Formula & Symmetry & System & Method & Remark & Result \\
\hline
SiCl$_2$F adsorbed on the Si-terminated Mo$_5$Si$_3$(110) surface & - & - & rev-vdW-DF2 & this method missed its lab check & E$_{form}$ using HF, SiH$_4$, HCl and H$_2$ gases as references -3.92 eV \\
clean molybdenum (110) surface & - & ordered monolayer of the alkyne C10H18 (R-C≡CH → RCC* + ½ H2, R = octyl), surface density 4.09 molecules per nm², 2 in each cell & r2SCAN+rVV10 on rev-vdW-DF2 geometries & this kind of calculation missed its lab check; such changes were mostly too negative & change in work function after coating (Δφ) -0.89 eV \\
gaseous Cu(nacnac)(NH3) & - & name: ammine(N,N'-dimethyl-2,4-pentanediiminato)copper & ωB97M-V//ωB97X-D3(BJ) & - & N 2p character of the orbital vacated on vertical ionization 46 %; C 2p character of the orbital vacated on vertical ionization 42 %; H 1s character of the orbital vacated on vertical ionization 5 %; Cu 3d character of the orbital vacated on vertical ionization 4 %; RMS radius of the vertically ionized orbital 2.0 Å \\
single Ti adatom on freestanding graphene with a divacancy passivated by 4 H atoms, one per edge atom & - & at its landing site & r2SCAN+rVV10 & this method missed its lab check & distance from the sheet's mid-plane 0.61 Å \\
F⁻-induced scission of the Si-Cl bond of the halogen-etched Si model cluster Si(SiH$_3$)$_3$-Cl in water & - & 1 further explicit water, etchant at 1 mol/L, associative path & PBE0-D3(BJ)/SMD//B3LYP-D4 & this method missed its lab check; no saddle was found, so a constrained structure stands in for it; with so few waters the separated reactants lie too high, so the etchant seems too reactive & relative Gibbs energy of TS1 (Si-F formation, 25 °C, separated reactants taken as zero) 30.1 kJ/mol; Gibbs free energy of TS2 (Si–Cl bond cleavage) relative to the separated reactants at 25 °C -13.7 kJ/mol \\
Ru & P6$_3$/mmc & vacancy-trapped boron & DFT-r2SCAN & not checked against measurements & log₁₀ c$_v$ for 50% B trapping at 100 °C (c$_v$ in vacancies per host atom) -26.2; log₁₀ c$_v$ for 50% B trapping at 400 °C (c$_v$ in vacancies per host atom) -15.3; log₁₀ c$_v$ for 50% B trapping at 800 °C (c$_v$ in vacancies per host atom) -10.3 \\
protolytic elimination of HF from MoOF$_4$ + HCl to form MoOClF$_3$ in the gas phase & - & - & ωB97X-D3(BJ) & - & distance between the newly bonded Mo and Cl atoms in the first product 2.26 Å; Mo-Cl Mayer BO (bond formed, product 1) 1.08; Mo Hirshfeld charge (first product) 1.05 e; length of the newly formed H–F bond in the second product 0.93 Å; MBO of the newly formed H–F bond in product 2 0.97 \\
bare α-Al2O3(0001) & - & surface Al atom (bonded to 3 O, and to O of the adsorbate; 0.1 Å above the adsorbate-free surface's top heavy atom; one of 3 alike) beside intact adsorbed W(CO)6, coverage 0.73 per nm² & HSE06 ΔSCF on r2SCAN+rVV10 geometries & its lab check passed, but had no case like this & ΔBE(Al 2p3/2) vs. the substrate peak 0.32 eV \\
isolated slab with 8 metal-atom layers built from bulk ferroelectric Pca21 HfO$_2$ in the (101) orientation & - & P along c, 2 F⁻ adsorbed on the P+ surface and 2 F substituting for O on the P− surface per 36 Å² & r2SCAN+rVV10 & not checked against measurements; it may have no barrier to the lower form; only metastable & average Bader charge on the cations of cation plane 7, counting from the surface with positive polarization charge 2.65 e; average Bader charge on the cations of cation plane 8, counting from the surface with positive polarization charge 2.62 e \\
β-Si$_3$N$_4$(0001) surface with OH and NH densities of 6.0 and 6.0 nm⁻², respectively & - & reaction O-H* + MoCl5 → O-MoCl4* + HCl at a full inhibitor layer of (dimethylamino)trimethylsilane (bound by SiMe3(NMe2) + H* → SiC3H9* + C2H7N; 2.0 per nm²), less one molecule per cell,, surface cell area 1.50 nm² & r2SCAN+rVV10 & not checked against measurements; from a constrained structure, not a true saddle; the slab has a lower form & E$_{TS}$ − E(separated reactants) -0.21 eV; reaction barrier from the adsorbed state 1.16 eV; change in transition-state energy due to the inhibitor (inhibited − uninhibited, most favorable site on each) -0.25 eV \\
reaction Ti(NH3)Cp2* → TiCp2* + NH3* on N/Ti-terminated TiN(100) & - & - & rev-vdW-DF2 & this method puts whole depositions too far uphill & ΔE$_{rxn}$ (species adsorbed separately) -0.14 eV \\
a-WO$_3$ surface (4.1 OH nm⁻²) representing the native oxide of tungsten & - & reaction O-H* + MoO2Br2 → O-MoO2Br* + HBr, surface cell area 1.46 nm² & r2SCAN+rVV10 & one patch of a glass that a learned potential made & partial charge of the reacting O atom at the transition state from Bader analysis -1.11 e; partial charge of the reacting H atom at the transition state from Bader analysis 0.37 e; partial charge of the reacting Mo atom at the transition state from Bader analysis 2.54 e; partial charge of the reacting Br atom at the transition state from Bader analysis -0.37 e \\
bare Cu(111) surface & - & C atom (bonded to 3 H and Si; one of 3 alike) of intact adsorbed SiMe3(OMe), coverage 1.14 × 10¹⁴ cm⁻² & PBEsol ΔSCF on r2SCAN+rVV10 geometries & its lab check passed, but had no case like this; the hole is probably overscreened in this small cell & C 1s core-level binding energy relative to E$_F$ (calibrated against one experimental peak) 283.99 eV \\
GaP & - & phosphorus vacancies, charge state +3, free-carrier scattering neglected, defect concentration 1 × 10²⁰ cm⁻³ & r2SCAN + T-matrix and Boltzmann transport & this method missed its lab check on dopants that give free carriers; the defect's scattering is probably a little low; a lower structure may have been missed; this charge state may not be the stable one & lattice thermal conductivity κ$_L$ at 300 K for a boundary mean free path of 20 nm 5.35 W/m-K; lattice thermal conductivity κ$_L$ at 300 K for a boundary mean free path of 100 nm 9.77 W/m-K; lattice thermal conductivity κ$_L$ at 300 K for a boundary mean free path of 1000 nm 15.7 W/m-K \\
neutral Ba atom interacting with a neutral Re atom in vacuum & - & lowest-energy state found, with respect to the isolated atoms & scalar-relativistic PBE0 & not checked against measurements; lacks spin-orbit coupling, which matters here & potential energy of interaction with the atoms 2 Å apart 1.656 eV; potential energy of interaction with the atoms 2.2 Å apart -0.402 eV; potential energy of interaction with the atoms 2.4 Å apart -1.001 eV \\
gaseous AsHPh⁻ & - & singlet, anion of: hydrido(phenyl)arsenic & ωB97X-D3(BJ) & - & As–H distance (center to ligand) 1.533 Å; As–C distance (center to ligand) 1.927 Å; angle subtended at As by C and H 94 ° \\